Calculations on vacancy-compensated B-doped HfO2 (monoclinic, P21/c) with 12.5% B on cation sites and 3.12% vacancies on O sites (fully relaxed, single Hf28B4O62 SQS) with r2SCAN+rVV10 yield an effective coordination number of B of 3.0, a mean bond length of B of 1.383 Å, an effective coordination number of Hf of 6.5, a mean bond length of Hf of 2.116 Å, an effective coordination number of O of 2.9 and a mean bond length of O of 1.971 Å. With r2SCAN on r2SCAN+rVV10 geometries, we obtain for a free-standing (101) film of 6 cation layers cut from tetragonal (P42/nmc) Hf0.5Zr0.5O2 (indexed on a 3.6 × 3.6 × 5.2 Å cell, Hf and Zr in alternate planes, bare, doped with 1 La for Hf and 1 interstitial H per 45 Å² cell, dopants in the outermost cation layer) (remark: the same calculation in r2SCAN+rVV10 missed its lab check; the doped film is only metastable with the dopants in the middle) a segregation energy from the film's middle (negative if favorable) of -2.576 eV per La. With HSE06 on r2SCAN geometries, we obtain for Si3N4 (P63/m) (structure type β-Si3N4, shear loading on (01-10) parallel to [2-1-10], other σij = 0) (remark: on a coarse k-mesh that may miss the band edges) a band gap (at r2SCAN's highest stress) of 4.34 eV. With r2SCAN+rVV10, we obtain for Si5H12 on hydroxylated α-Al2O3(0001) with 15.3 bridging OH per nm² (associative (non-dissociative) adsorption at 0.73 nm⁻²) (remark: not checked against measurements) an adsorption energy (negative if bound) of -0.51 eV. Calculations on an O atom (bonded to 1 In, 1 Ga and 1 Zn; 3.91 Å from the defect) at interstitial H (charge +1; as a hydroxyl; nearest metals In at 2.6 Å, Zn at 2.7 Å, Zn at 2.7 Å, Zn at 2.7 Å and Ga at 3.3 Å) in InGaZnO4 (amorphous, low density, 5.24 g/cm³) with LAK on r2SCAN geometries (remark: such values missed their lab check; a learned potential made the glass) yield a quadrupole coupling C_Q of ¹⁷O of 3.35 MHz. Calculations on the oxygen–oxygen complex (O_i–O_i) in ordered Hf0.5Zr0.5O2 (Pc) (polar orthorhombic phase, Hf and Zr in alternate (001) planes, charge +1, spin 1/2, about C1 symmetry, nucleus: O with 2 Zr at 2.07 to 2.18 Å and 1 Hf at 2.08 Å, 2.64 Å from the atom with the most spin) with PBEsol on HSE06 geometries (remark: this charge is never the stable one) yield an isotropic ¹⁷O hyperfine coupling a of -3.60 MHz, an axial ¹⁷O hyperfine coupling b (A∥ = a + 2b) of -3.81 MHz, a quadrupole coupling eQVzz/h of ¹⁷O of 1.82 MHz and a net spin on the atom (in its Voronoi cell) of 0.022 electrons. Calculations on the band of the symmetric C-H stretch of CH3 bonded to Si (3 modes per cell) at the reacting site after the step O-H* + SiMe3(NMe2) → O-SiMe3* + HNMe2 on 4H-SiC(0001) with 1 ML of OH atop the surface Si atoms (computational cell 1.0 nm² in area) with rev-vdW-DF2 (remark: not checked against measurements; an idealized termination; the product may have lower forms) yield an infrared intensity (per cell, field normal to the surface) of 9.4 km/mol. Calculations on NiCp2 adsorbed on bare Ir(111) (associative (non-dissociative) adsorption at 0.98 nm⁻²) with r2SCAN+rVV10 (remark: this method missed its lab check; partly dissociated, with a bond stretched by over 18%) yield an adsorption energy (negative if bound) of -2.71 eV. Calculations on the gas-phase dissociative electron attachment e⁻ + RuMeCl → RuMe + Cl⁻ with r2SCAN-D4//ωB97X-D3(BJ) (remark: not checked against measurements; a ground state's spin is unsure) yield a thermochemical threshold energy at 0 K of 0.25 eV. Calculations on the band of the Si-O stretch of OH bonded to Si (mixed with the motion of the slab's own bonds; 2 modes per cell) at the reacting site after the step O-MoCl4* + H2O → O-MoCl3(OH)* + HCl (earlier: MoCl5 binds at O-H and loses Cl as HCl) on (101) surface of α-cristobalite SiO2 with 4.9 Q³ silanols/nm² (computational cell 1.6 nm² in area) with DFT (PBEsol) (remark: the product may have lower forms) yield a mean length of the stretching bonds of 1.641 Å. With ωB97M-V/SMD//B3LYP-D4, we obtain for the second transition state in the aqueous cleavage of the Si-N bond of Si(OH)3-NHBH2 (a cluster model of SiBN) by acid hydrolysis with H3O⁺ (3 further explicit waters, etchant at 1 mol/L, associative path; at this point: Si-N breaks and 2 H transfers) a Si-N Wiberg bond order (bond to the leaving group) of 0.33, an intrinsic atomic orbital charge on the central Si of 1.88 e and an intrinsic atomic orbital charge on the leaving N of -0.82 e. Calculations on a C atom (in C2HF3O2; bonded to 3 F and C) of reacted CF3COOH (inserted into a surface Si-Si bond) on dimerized Si(100) (2×1) fully covered by OH/H pairs, one per dimer, with the OH groups in line along one side of the row (at a coverage of 0.85/nm²) with r2SCAN on r2SCAN+rVV10 geometries (remark: other products may be lower) yield a Bader charge of C (ground state) of 1.82 e. With RPBE//r2SCAN+rVV10, we obtain for the etch step CH3F(g) → CH3 (on 1 O) + F (on 1 W) (CH3F breaking its C-F bond) on m-WO3(001), clean surface (periodic surface cell, 1.08 nm² in area) (remark: not checked against measurements) an activation barrier (from the adsorbed state) of 1.95 eV, a transition-state energy (relative to the separated reactants) of 1.96 eV and a reverse barrier of 1.74 eV. Calculations on the reaction 1/2 Br2(g) → Br(surface) on surface formed by adsorbing 7.1 Br per nm² on clean NiSi(010) (Miller indices in the Pnma cell whose shortest axis is b) (periodic surface cell, 1.13 nm² in area) with RPBE//r2SCAN+rVV10 (remark: not checked against measurements; a rebuilt layer, which a real surface needn't reach; the starting surface has a lower form) yield a mean reaction energy (from zero up to this coverage) of -1.17 eV and a mean reaction energy (from 3.5 per nm² up to this coverage) of -0.82 eV. Calculations on an adlayer of atomic H on Cu(111) (0.9 nm² cell) with rev-vdW-DF2 yield a mean formation energy per adsorbate (1.1 per nm², against H2(g)) of -0.20 eV, a mean formation energy per adsorbate (4.4 per nm², against H2(g)) of -0.21 eV, a mean formation energy per adsorbate (6.7 per nm², against H2(g)) of -0.21 eV, a mean formation energy per adsorbate (8.9 per nm², against H2(g)) of -0.19 eV, a mean formation energy per adsorbate (11.1 per nm², against H2(g)) of -0.20 eV and a mean formation energy per adsorbate (13.3 per nm², against H2(g)) of -0.20 eV. With HSE06 on r2SCAN geometries, we obtain for an In atom (with a share of the trapped electrons; neighbours O at 2.20, 2.24 and 2.30 Å; nearest metal In at 2.89 Å; 1.87 Å from the defect) at an O vacancy (charge 0; the missing O was bonded to 4 In; nearest metals In at 1.9 Å, In at 2.1 Å, In at 2.3 Å, In at 3.0 Å and Ga at 3.2 Å) in amorphous InGaO_x (In/Ga = 3/1) (remark: such values missed their lab check, which had only other elements; a learned potential made the glass; it may ionize in a larger cell) a quadrupole coupling C_Q of ¹¹⁵In of -373 MHz and a field-gradient asymmetry η of 0.34.